First-principles data

compound  symmetry  theory  remark  result
monoclinic AuRbTeSe$_{2}$  C2/c  DFT (PBEsol)  doubtful  average electronic part of the relative permittivity 10.79; directionally averaged long-wavelength refractive index 3.285
trigonal MgBa$_{2}$H$_{6}$  P$\bar{3}$m1  r2SCAN meta-GGA  -  atomic volume 14.0 Å^3/atom